DFT results

TiTaVO6 (space group I41md) by r²SCAN+U => free path beyond which half of the heat is carried at 300 K by the Boltzmann equation in r2SCAN+U 13.3 nm, share of the heat-carrying phonons' scattering that is by four-phonon collisions at 300 K by the Boltzmann equation in r2SCAN+U 18.6 %